C34H24N6O10Zn2 in P-1 by r²SCAN+rVV10 => hole effective mass at 11° from the a axis 30 mₑ
AlSe in R-3m by r²SCAN+rVV10 => ab-plane hole mass 3.1 mₑ, mh* along c 0.20 mₑ
NiAs-type MgSe in P6_3/mmc, hexagonal by r2SCAN => ab-plane hole mass 1.2 mₑ, mh* along c 2.6 mₑ
LiSbS2 in C2/c, monoclinic by r2SCAN => hole effective mass at 6° from the a axis 0.17 mₑ, effective hole mass parallel to b 0.25 mₑ, effective mass of holes at 6° to the ab-plane normal 0.65 mₑ
BiSr4SbO in I4mm, tetragonal by r²SCAN+rVV10 => ab-plane hole mass 0.30 mₑ, mh* along c 2.3 mₑ
PaLaN2Se in I4mm, tetragonal by r2SCAN => ab-plane hole mass 0.61 mₑ
RuOF in P4_2/m, tetragonal by r2SCAN => ab-plane hole mass 9.2 mₑ, mh* along c 2.2 mₑ
CuAg2Br2Cl in Cmc2_1, orthorhombic by r²SCAN+rVV10 => mh* along a 3.0 mₑ, mh* along c 3.7 mₑ, effective hole mass parallel to b 6.7 mₑ
Hf2CaTeO8 in Cmmm, orthorhombic by r2SCAN => mh* along a 2.0 mₑ, mh* along c 2.4 mₑ, effective hole mass parallel to b 2.8 mₑ
SnZrCrO6 in P4_2nm, tetragonal by r²SCAN+U => ab-plane hole mass 5.8 mₑ, mh* along c 6.2 mₑ
C7H6ClN3 in P2_1/c, monoclinic by r²SCAN+rVV10 => mh* along a 1.5 mₑ, effective hole mass parallel to b 2.7 mₑ
BaH2I in Amm2, orthorhombic by r²SCAN+rVV10 => mh* along c 0.73 mₑ, mh* along a 2.3 mₑ, effective hole mass parallel to b 2.8 mₑ